Simulation summary

[DFT (PBEsol)] LiGaGe (space group P63mc), +2% biaxial strain in the (0001) plane: calculated electronic band gap = 0.00 eV